{"formula": "CuWO₃", "sg": "#65", "case": "ISPIN = 1", "xc": "r2SCAN meta-GGA", "ΔEf [eV per atom]": -1.8}
{"formula": "Ga3TiO6", "sg": "C2/m", "xc": "r2SCAN+U", "ΔEf [eV per atom]": -2.4}